At the DFT-r2SCAN level, Fe2Ni3 (I4/mmm) shows a ratio of the second-greatest to the greatest of the three principal plasma energies of 1, a share of sunlight that a flat surface absorbs of 33 %, a transmittance of daylight through a film 200 nm thick of 0.00 %, a plasmonic quality −ε1/ε2 at 555 nm of 0.43, a reflectance at 555 nm of 66 % and a contrast of the reflectance between polarisations at 555 nm of 3 points. At the DFT-r2SCAN level, Hf8C4N3 (C2/m) shows a ratio of the second-greatest to the greatest of the three principal plasma energies of 0.93, a share of sunlight that a flat surface absorbs of 48 %, a transmittance of daylight through a film 10 nm thick of 34 %, a plasmonic quality −ε1/ε2 at 633 nm of 0.00, a reflectance at 633 nm of 49 % and a contrast of the reflectance between polarisations at 633 nm of 1 points. According to DFT-r2SCAN, WAs2 (C2/m) has a ratio of the second-greatest to the greatest of the three principal plasma energies of 0.63, a share of sunlight that a flat surface absorbs of 53 %, a transmittance of daylight through a film 200 nm thick of 0.00 %, a plasmonic quality −ε1/ε2 at 555 nm of 0.00, a reflectance at 555 nm of 45 % and a contrast of the reflectance between polarisations at 555 nm of 7 points. According to DFT-r2SCAN, Pt5Cu2Sn (Pbam) has a ratio of the second-greatest to the greatest of the three principal plasma energies of 0.92, a share of sunlight that a flat surface absorbs of 32 %, a transmittance of daylight through a film 10 nm thick of 23 %, a plasmonic quality −ε1/ε2 at 633 nm of 0.59, a reflectance at 633 nm of 68 % and a contrast of the reflectance between polarisations at 633 nm of 5 points. At the DFT-r2SCAN level, Ti6Ga2C (P4/mmm) shows a ratio of the second-greatest to the greatest of the three principal plasma energies of 1, a share of sunlight that a flat surface absorbs of 47 %, a transmittance of daylight through a film 10 nm thick of 20 %, a plasmonic quality −ε1/ε2 at 633 nm of 0.00, a reflectance at 633 nm of 51 % and a contrast of the reflectance between polarisations at 633 nm of 0 points. At the DFT-r2SCAN level, ThNi2P2 (Pnma) shows a ratio of the second-greatest to the greatest of the three principal plasma energies of 0.87, a share of sunlight that a flat surface absorbs of 49 %, a transmittance of daylight through a film 200 nm thick of 0.00 %, a plasmonic quality −ε1/ε2 at 555 nm of 0.00, a reflectance at 555 nm of 43 % and a contrast of the reflectance between polarisations at 555 nm of 5 points. At the r²SCAN+rVV10 level, PdGeTe4 (P2/m) shows a ratio of the second-greatest to the greatest of the three principal plasma energies of 0.89, a share of sunlight that a flat surface absorbs of 22 %, a transmittance of daylight through a film 200 nm thick of 0.00 %, a plasmonic quality −ε1/ε2 at 555 nm of 1.67, a reflectance at 555 nm of 81 % and a contrast of the reflectance between polarisations at 555 nm of 3 points. According to r²SCAN+rVV10, Y6CoBi2 (Imm2) has a ratio of the second-greatest to the greatest of the three principal plasma energies of 0.90, a share of sunlight that a flat surface absorbs of 53 %, a transmittance of daylight through a film 10 nm thick of 36 %, a plasmonic quality −ε1/ε2 at 633 nm of 0.00, a reflectance at 633 nm of 45 % and a contrast of the reflectance between polarisations at 633 nm of 2 points. At the DFT-r2SCAN level, V2Mn3Ga (P-3m1) shows a ratio of the second-greatest to the greatest of the three principal plasma energies of 0.99, a share of sunlight that a flat surface absorbs of 48 %, a transmittance of daylight through a film 10 nm thick of 20 %, a plasmonic quality −ε1/ε2 at 633 nm of 0.00, a reflectance at 633 nm of 50 % and a contrast of the reflectance between polarisations at 633 nm of 4 points. At the DFT-r2SCAN level, Ti5Si3B (P63/mcm) shows a ratio of the second-greatest to the greatest of the three principal plasma energies of 0.60, a share of sunlight that a flat surface absorbs of 47 %, a transmittance of daylight through a film 10 nm thick of 22 %, a plasmonic quality −ε1/ε2 at 300 nm of 0.00, a reflectance at 300 nm of 42 % and a contrast of the reflectance between polarisations at 300 nm of 2 points. At the DFT-r2SCAN level, ErMnNi4 (F-43m) shows a ratio of the second-greatest to the greatest of the three principal plasma energies of 1, a share of sunlight that a flat surface absorbs of 35 %, a transmittance of daylight through a film 10 nm thick of 24 %, a plasmonic quality −ε1/ε2 at 800 nm of 0.162, a reflectance at 800 nm of 66 % and a contrast of the reflectance between polarisations at 800 nm of 0 points. According to r²SCAN+D4, Ta8Al (R-3) has a ratio of the second-greatest to the greatest of the three principal plasma energies of 1 and a share of sunlight that a flat surface absorbs of 35 %. At the DFT-r2SCAN level, Fe4Pd5 (I4/mmm) shows a ratio of the second-greatest to the greatest of the three principal plasma energies of 0.98, a share of sunlight that a flat surface absorbs of 34 %, a transmittance of daylight through a film 10 nm thick of 18 %, a plasmonic quality −ε1/ε2 at 633 nm of 0.26, a reflectance at 633 nm of 63 % and a contrast of the reflectance between polarisations at 633 nm of 6 points. At the DFT-r2SCAN level, VO2(B) (C2/m) shows a ratio of the second-greatest to the greatest of the three principal plasma energies of 0.34, a share of sunlight that a flat surface absorbs of 73 %, a transmittance of daylight through a film 10 nm thick of 78 %, a plasmonic quality −ε1/ε2 at 633 nm of 0.00, a reflectance at 633 nm of 19 % and a contrast of the reflectance between polarisations at 633 nm of 27 points. According to DFT-r2SCAN, TiReSi (P-62m) has a ratio of the second-greatest to the greatest of the three principal plasma energies of 0.54, a share of sunlight that a flat surface absorbs of 46 %, a transmittance of daylight through a film 200 nm thick of 0.00 %, a plasmonic quality −ε1/ε2 at 555 nm of 0.00, a reflectance at 555 nm of 59 % and a contrast of the reflectance between polarisations at 555 nm of 4 points. At the DFT-r2SCAN level, Ti8C3N4 (C2/m) shows a ratio of the second-greatest to the greatest of the three principal plasma energies of 0.93, a share of sunlight that a flat surface absorbs of 45 %, a transmittance of daylight through a film 10 nm thick of 34 %, a plasmonic quality −ε1/ε2 at 633 nm of 0.15, a reflectance at 633 nm of 54 % and a contrast of the reflectance between polarisations at 633 nm of 7 points. According to DFT-r2SCAN, Ti2SbP (P63/mmc) has a ratio of the second-greatest to the greatest of the three principal plasma energies of 1, a share of sunlight that a flat surface absorbs of 48 %, a transmittance of daylight through a film 200 nm thick of 0.00 %, a plasmonic quality −ε1/ε2 at 555 nm of 0.00, a reflectance at 555 nm of 42 % and a contrast of the reflectance between polarisations at 555 nm of 3 points. At the r²SCAN+rVV10 level, MgZr6O12 (R-3) shows a ratio of the second-greatest to the greatest of the three principal plasma energies of 1, a share of sunlight that a flat surface absorbs of 82 %, a transmittance of daylight through a film 10 nm thick of 91 %, a plasmonic quality −ε1/ε2 at 1064 nm of 0.00, a reflectance at 1064 nm of 21 % and a contrast of the reflectance between polarisations at 1064 nm of 7 points. At the DFT-r2SCAN level, Cu2HgSnTe4 (I-42m) (remark: only rough, in a semimetal) shows a ratio of the second-greatest to the greatest of the three principal plasma energies of 1. According to DFT-r2SCAN, Cu2HfIn (Fm-3m) has a ratio of the second-greatest to the greatest of the three principal plasma energies of 1, a share of sunlight that a flat surface absorbs of 48 %, a transmittance of daylight through a film 10 nm thick of 32 %, a plasmonic quality −ε1/ε2 at 350 nm of 0.00, a reflectance at 350 nm of 44 % and a contrast of the reflectance between polarisations at 350 nm of 0 points. At the r²SCAN+rVV10 level, Sr2SnBi2 (Immm) shows a ratio of the second-greatest to the greatest of the three principal plasma energies of 0.67, a share of sunlight that a flat surface absorbs of 51 %, a transmittance of daylight through a film 10 nm thick of 35 %, a plasmonic quality −ε1/ε2 at 1550 nm of 0.03, a reflectance at 1550 nm of 48 % and a contrast of the reflectance between polarisations at 1550 nm of 43 points. At the DFT-r2SCAN level, LaSnO (P4/nmm) shows a ratio of the second-greatest to the greatest of the three principal plasma energies of 1, a share of sunlight that a flat surface absorbs of 49 %, a transmittance of daylight through a film 10 nm thick of 42 %, a plasmonic quality −ε1/ε2 at 633 nm of 0.04, a reflectance at 633 nm of 50 % and a contrast of the reflectance between polarisations at 633 nm of 28 points. At the r²SCAN+rVV10 level, Nd3InC (Pm-3m) shows a ratio of the second-greatest to the greatest of the three principal plasma energies of 1, a share of sunlight that a flat surface absorbs of 51 %, a transmittance of daylight through a film 200 nm thick of 0.00 %, a plasmonic quality −ε1/ε2 at 555 nm of 0.00, a reflectance at 555 nm of 49 % and a contrast of the reflectance between polarisations at 555 nm of 0 points. According to DFT-r2SCAN, MnCo2Ga3 (P4/mmm) has a ratio of the second-greatest to the greatest of the three principal plasma energies of 1, a share of sunlight that a flat surface absorbs of 46 %, a transmittance of daylight through a film 10 nm thick of 29 %, a plasmonic quality −ε1/ε2 at 633 nm of 0.00, a reflectance at 633 nm of 50 % and a contrast of the reflectance between polarisations at 633 nm of 3 points.